First-principles data

amorphous InGaZnO4 quenched at 3 K/ps, Zn atom (bonded to 3 O; to 4 O without the defect; 1.93 Å from the defect) at an O vacancy (charge 0; the missing O was bonded to 1 Ga and 2 Zn; nearest metals Zn at 1.5 Å, Ga at 1.7 Å, Zn at 1.9 Å, Zn at 3.2 Å and Zn at 3.5 Å) by r²SCAN (remark: not checked against measurements; a learned potential made the glass; with the core hole its sign may differ) → initial-state Zn 1s core-level binding energy shift relative to the Zn average in the defect-free film 0.99 eV, initial-state ΔBE(Zn 1s) vs. the same atom without the defect 0.96 eV